DFT results

r²SCAN+rVV10 predicts that a two-dimensional crystal of CoO8Cl2 (No. 148) (2 layers thick) has a mean distance to the closest neighbouring atom of 1.499 angstrom, a separation of the outermost nuclei along the surface normal of 13.32 angstrom and a mean layer spacing of 7.031 angstrom. r2SCAN predicts that a (1 0 1)-oriented Ti4Fe surface (No. 87) (11.0-Å-thick slab) has a mean distance to the closest neighbouring atom of 2.435 angstrom, a distance between the top and bottom atomic planes of the slab of 10.32 angstrom and a shortest interatomic contact of 2.313 angstrom. HSE06 gives a (0 1 0)-oriented BeZn3SeTe3 surface (No. 8) (4.1-Å-thick slab) a mean distance to the closest neighbouring atom of 2.376 angstrom, a distance between the top and bottom atomic planes of the slab of 3.530 angstrom and a shortest interatomic contact of 2.152 angstrom. HSE06 predicts that a (0 1 0)-oriented TiVO4 surface (No. 11) (7.3-Å-thick slab) has a mean distance to the closest neighbouring atom of 1.733 angstrom, a distance between the top and bottom atomic planes of the slab of 6.240 angstrom and a shortest interatomic contact of 1.634 angstrom. HSE06 predicts that a (1 0 0)-oriented In2PAs surface (No. 31) (10.6-Å-thick slab) has a mean distance to the closest neighbouring atom of 2.569 angstrom, a distance between the top and bottom atomic planes of the slab of 9.172 angstrom and a shortest interatomic contact of 2.509 angstrom. r2SCAN predicts that a (1 1 0)-oriented La3Ag2Zn surface (No. 123) (10.6-Å-thick slab) has a mean distance to the closest neighbouring atom of 3.141 angstrom, a distance between the top and bottom atomic planes of the slab of 8.193 angstrom and a shortest interatomic contact of 3.112 angstrom. HSE06 gives a (1 0 0)-oriented Rh2O3 surface (No. 60) (14.5-Å-thick slab) a mean distance to the closest neighbouring atom of 1.980 angstrom, a distance between the top and bottom atomic planes of the slab of 12.93 angstrom and a shortest interatomic contact of 1.952 angstrom. PBEsol gives the (001) surface of Fe5C2 (C2/c) (7.3 Å film) a mean distance to the closest neighbouring atom of 1.941 angstrom, a distance between the top and bottom atomic planes of the slab of 6.296 angstrom and a shortest interatomic contact of 1.879 angstrom. r2SCAN predicts that a (11-20)-oriented Sc4GaC2Sb surface (No. 187) (8.3-Å-thick slab) has a mean distance to the closest neighbouring atom of 2.322 angstrom, a distance between the top and bottom atomic planes of the slab of 6.641 angstrom and a shortest interatomic contact of 2.124 angstrom. r2SCAN gives the (001) surface of Ba4Sr2Ca3 (C2/m) (9.9 Å film) a mean distance to the closest neighbouring atom of 3.988 angstrom, a distance between the top and bottom atomic planes of the slab of 7.133 angstrom and a shortest interatomic contact of 3.858 angstrom. r2SCAN gives a (11-20)-oriented La2AsSb surface (No. 194) (6.6-Å-thick slab) a mean distance to the closest neighbouring atom of 3.012 angstrom, a distance between the top and bottom atomic planes of the slab of 4.600 angstrom and a shortest interatomic contact of 2.928 angstrom. r2SCAN gives the (010) surface of ScTiIr (Pnma) (8.6 Å film) a mean distance to the closest neighbouring atom of 2.528 angstrom, a distance between the top and bottom atomic planes of the slab of 6.501 angstrom and a shortest interatomic contact of 2.393 angstrom.